Ga2TeSe [R3m], sheet, 3 layers by HSE06@PBE (remark: doubtful) → E_vac − E_CBM 3.64 eV
GaAl2P2As [Imm2], (1 0 0) facet, d_slab = 11.7 Å by HSE06@PBE → theoretical Eg (direct) 2.117 eV